Cs2Ba4CuZn4Ge4Si25(010) slab (space group #1) by DFT-r2SCAN -> surface energy per unit area 0.8 J/m2
Gd2O3 (space group #166) by DFT-r2SCAN -> G 29 GPa, Young's modulus of elasticity 81 GPa [measured: Gd2O3 (monoclinic, C2/m): shear modulus = 58 GPa (polycrystal, 293 K, zero porosity, read from graph); Gd2O3 (phase not stated): Young's modulus = 124 GPa (ceramic, containing about 2% Tb, sintered at 1500 C)]
Ir2CuGe (space group #225) by DFT-PBEsol -> average volume per atom 13 Å3/atom
SrLaAlTiO6 (space group #99) by DFT-HSE06 -> calculated bandgap 3.4 eV
Ni3CuGe4 (space group #6) by DFT-r2SCAN -> net spin moment 0.0 Bohr magnetons per atom
Hf2WSi2(111) slab (space group #127) by DFT-r2SCAN -> E_vac − E_F 4.3 eV
PdPS (space group #60) by r2SCAN+rVV10 -> mass density 5.18 g/cm3, energy relative to competing phases -60 meV/atom, crystal binding energy relative to isolated atoms 4.20 eV per atom [measured: density = 5.23 g/cm³ (PdPS type, 298 K, X-ray density)]
ZnBe2S3 (space group #169) by DFT-r2SCAN -> G 54 GPa, Young's modulus of elasticity 136 GPa
TlInS2-III (space group P63/mmc) by evGW0 -> calculated bandgap 1.2 eV [measured: TlInS2 (C2/c): band gap = 2.2 eV (indirect)]
Cd(OH)F (space group P-3m1) by HSE06+D3 -> average volume per atom 12 Å3/atom
MgGa2SnN4(102) slab (space group #121) by DFT-r2SCAN -> IP 5.1 eV
ordered MgSe0.5S0.5 (space group #187) by the study of doping limits (r2SCAN+rVV10, against HSE06's band edges) -> p-type pinning energy relative to the VBM -0.33 eV, depth of the n-type pinning level below the bottom of the conduction band 0.67 eV
MnHf2N4 (space group #58) by DFT-r2SCAN -> bulk modulus K 224 GPa
Ca2Nd2Mn2O9 (space group P321) by DFT-HSE06 -> mass density 5.52 g/cm3, energy relative to competing phases 31 meV/atom
Cs2Te (space group #62) by r2SCAN+rVV10 -> bulk modulus K 9 GPa
Sc5AsS6 (space group #2) by DFT-r2SCAN -> mass density 3.19 g/cm3, energy relative to competing phases 33 meV/atom
SrAlSbO (space group #186) by r2SCAN+rVV10 -> bulk modulus K 57 GPa
LiCrF6(100) slab (space group #148) by r2SCAN+U -> surface energy per unit area 0.1 J/m2
Mg2RhSb3O10(OH)2 (space group P-1) by DFT-PBEsol -> ΔH_f -1.6 eV per atom
PbZnO2 (space group Pnnm) by DFT-r2SCAN -> net spin moment 0.0 Bohr magnetons per atom
Hf4Co7Si4 (space group #215) by DFT-r2SCAN -> calculated bandgap 0.0 eV
Ti2Ta5Ge2C6 (space group #164) by DFT-r2SCAN -> mass density 11.15 g/cm3, energy relative to competing phases 48 meV/atom, crystal binding energy relative to isolated atoms 7.49 eV per atom, N(E_F) 0.27 per eV per atom
V3Mn4Al (space group #47) by DFT-r2SCAN -> ΔH_f -0.3 eV per atom
AlTaO4 (space group #109) by DFT-r2SCAN -> G 129 GPa, Young's modulus of elasticity 328 GPa